homogeneous gas reaction SiH<sub>3</sub>N(CH<sub>3</sub>)<sub>2</sub> + GeH<sub>2</sub> → CH<sub>3</sub>N(CH<sub>3</sub>)SiH<sub>2</sub>GeH<sub>3</sub> (bond insertion); PBE0-D3(BJ)//ωB97X-D3(BJ); reaction enthalpy ΔH<sub>r</sub> (298 K): -188.7 kJ mol⁻¹
the reaction (CH3)2NNH2* → CH3N(CH2)NH2* + H* on Ir(111) precovered with 3.1 acac per nm², 1.61 nm² cell, acac: acetylacetonate; harmonic transition-state theory on rev-vdW-DF2 (remark: this method missed its lab check on clean surfaces' barriers; the layer has a lower arrangement that the search missed; the layer rearranges into a higher form than its reference, and a lower one may exist; the search may have missed a lower arrangement of the layer; may be too fast, as any rise to the separated fragments isn't counted); log10(k<sub>1</sub>/s⁻¹), forward step, T = 200 °C: 0.5; log10(k<sub>1</sub>/s⁻¹), forward step, T = 300 °C: 2.2; log10(k<sub>1</sub>/s⁻¹), forward step, T = 400 °C: 3.4; log10 of the reactive sticking coefficient at 300 °C, neglecting site blocking by the layer: -10.6
amorphous In-Zn mixed oxide with a molar In-to-Zn ratio of 1:3, O atom (bonded to 3 In and 1 Zn; to 3 In without the defect; 3.08 Å from the defect) at an O vacancy holding two H (charge +2; as one H on metal and a hydroxyl; the missing O was bonded to 3 In and 1 Zn; nearest metals Zn at 1.7 Å, In at 2.0 Å, In at 2.6 Å, In at 3.0 Å and In at 3.6 Å); r2SCAN (remark: not checked against measurements; a learned potential made the glass; without the cell's charged background, about 0.2 eV higher per unit of positive charge; with the core hole its sign may differ); initial-state chemical shift of the O 1s binding energy from its mean in the defect-free film: -0.22 eV; initial-state contribution to the O 1s binding energy shift, referenced to the same atom with no defect present: 0.30 eV
nitrogen on the oxygen site near the interface of a-SiO<sub>2</sub> on a-InGaZnO<sub>4</sub>, a-InGaZnO<sub>4</sub> side, 3.0 Å from interface 1, local coordination 1 Ga + 1 In + 2 Zn; HSE06 (remark: one site in one model; this method missed its lab check); isotropic N-14 hyperfine coupling constant of the atom with the largest spin density, charge state 0: 27.9 MHz
non-crystalline HfO<sub>2</sub> layer over a non-crystalline In<sub>3</sub>GaZn<sub>2</sub>O<sub>8</sub> underlayer, In atom (bonded to 5 O at 2.04 to 2.34 Å; 2.2 Å from the defect's centre; 3.1 Å into the amorphous In3GaZn2O8 from the interface) at an O vacancy (charge +2; 4.0 Å into the amorphous In3GaZn2O8 from the interface) in a stack; HSE06 (remark: one small model of the interface; atoms move off their sites; the defect has rebonded away from its first site); ground-state intrinsic atomic orbital charge q<sub>IAO</sub> of In: 1.20 e
AlSb (F-43m) with Cd on 3.12% of the Al sites (5.4×10²⁰ cm⁻³), periodic array of neutral dopants, at the undoped r2SCAN+rVV10 lattice; r2SCAN (remark: not checked against measurements); SOC-induced change in E<sub>VBM</sub> − E<sub>F</sub> (undoped host, rigid-band approximation, same hole concentration): 0.132 eV
encounter complex in the gas-phase protolytic reaction of HfI<sub>4</sub> with PH<sub>3</sub> yielding Hf(PH<sub>2</sub>)I<sub>3</sub> and HI, spin multiplicity 1; r2SCAN-D4//ωB97X-D3(BJ) (remark: not checked against measurements); H(298 K) − ΣH(free reactants, 298 K): -42.9 kJ mol⁻¹
gallium mononitride, arsenic–arsenic defect pair (As<sub>N</sub>–As<sub>N</sub>), charge +1, spin 1/2, about Cs symmetry, nucleus: Ga with 4 N at 1.95 to 1.96 Å, 3.31 Å from the atom with the most spin, mean of 2 alike; PBEsol on HSE06 geometries; C<sub>Q</sub>(⁶⁹Ga): 5.09 MHz; local spin population from Voronoi analysis: 0.001 electrons
transfer of one hydrogen atom from CH<sub>3</sub>CH<sub>2</sub>OH* to the surface, leaving CH<sub>3</sub>CHOH*, on Rh(111) initially covered with 1.9 EtCp groups/nm², in-plane cell area 1.57 nm²; RPBE//rev-vdW-DF2 (remark: any barrier to entering the layer is left out); apparent activation energy relative to the gas-phase reactant: 0.83 eV
GaAs (F-43m) with Sn on 3.12% of the As sites (6.9×10²⁰ cm⁻³), periodic array of neutral dopants, at the undoped r2SCAN lattice, no spin-orbit coupling; LAK on r2SCAN geometries (remark: the same calculation in HSE06 missed its lab check); absorption-edge blueshift of the pristine host in the rigid-band approximation (RBA) at equivalent hole doping: 0.415 eV; optical effective mass of the undoped host at the same hole concentration in the rigid-band approximation: 0.426 m₀; rigid-band unscreened plasma energy of the pristine host at equal hole density: 1.49 eV
hydroxylated wurtzite ZnO(0001), with 5.6 bridging OH per nm², surface Zn atom (bonded to 4 O, and to O of the adsorbate; 1.1 Å below the adsorbate-free surface's top heavy atom; one of 4 alike) beside reacted HCOOH (split into OH (on Zn) and CHO (on O and Zn)), coverage 0.92 per nm²; HSE06 ΔSCF on r2SCAN+rVV10 geometries (remark: the slab has an unscreened polarization field; the slab's own field lowers the top's lines by roughly 0.2 eV against the substrate's; its calibration, in a metal, may not carry over; other products may be lower); Zn 2p3/2 binding energy (referenced to the vacuum level of the adsorbate-free surface, calibrated to one measured line): 1024.22 eV
diffusion of the pair of substitutional Si and a vacancy on Hf sites along the (100) twin boundary in monoclinic HfO2, net charge -4 e; PBEsol (remark: the same calculation in r2SCAN missed its lab check; no finite-size charge correction); migration barrier along [010]: 3.94 eV; migration barrier along [001]: 3.75 eV; lowest-direction migration energy relative to bulk: -0.21 eV